{"formula": "RbNbB2O6", "sg": "Pmn21", "xc": "r²SCAN", "depth of the self-trapped electron's level [eV]": 1.37, "electron self-trapping energy [eV]": 0.38, "depth of the level of an electron self-trapped on Nb [eV]": 1.37}